According to vdW-DF3-opt1, ScZrPd₆ [P4/mmm] (remark: doubtful: it includes the strain energy of another functional's geometry) has a formation energy of -0.90 eV per atom.

At the DFT-HSE06 level, Sn₃Si₇ [I4̄m2] (-1.5% equibiaxial strain in (001)) shows a V/N of 23.5 A^3/atom.

According to r2SCAN+rVV10, BaSrPb₂Br₈ [P1̄] has a hole effective mass m_h* harmonically averaged over directions of 1.132 m0, a highest Gamma-point phonon wavenumber of the calculated cell of 157.3 cm⁻¹ and an enthalpy of mixing ΔH_mix from the C2/m end members SrPbBr₄ and BaPbBr₄ of 1.798 meV per atom.

At the WC level, Er₂Ni₂Al [Immm] shows an electronic density of states near the Fermi level (within about 0.2 eV) of 6.821 states/eV per atom, an electron spin polarization in an energy window around E_F of -89.92 % and a largest local magnetic moment (spin contribution) of 2.477 Bohr magnetons.

According to DFT-PBEsol, RbLi2YCl6 [R-3] (at 2 GPa) has a lowest zone-center optical phonon frequency (negative if imaginary) of 53.86 cm⁻¹, a relative permittivity ε_r (electronic contribution, averaged over directions) of 2.742, a direction-averaged n(0) of 1.656 and a n_e − n_o of -0.098.

According to rVV10, CrGa2S4 [P-3m1] (+1.5% biaxial strain in the (0001) plane) has a V/N of 21.3 A^3/atom.

At the HLE16 level, Fr2ZnCdI6 [P-3m1] (on the lattice of Fr2MgZnI6) shows a theoretical smallest direct gap of 2.891 eV.

At the DFT-PBEsol level, Mg₆AlIn [P4/mmm] shows a lowest zone-center optical phonon frequency (negative if imaginary) of 88.46 cm⁻¹.

According to DFT-r2SCAN, SrGaN [P4/nmm] (uniaxial strain ∥ [100]: -2%) (remark: without LO-TO splitting) has a highest phonon wavenumber at q = 0 (without LO–TO splitting) of 699 cm⁻¹.

At the SCAN level, SrLiN [I4mm] shows a formation energy of -0.13 eV per atom.

At the PET-OMat-S (machine-learned potential) level, VTa2 [P-3m1] shows a formation energy of 0.06 eV per atom.

At the PBE0 level, In₂NP [P3m1] (at a pressure of 1 GPa) shows a theoretical smallest direct gap of 0.414 eV.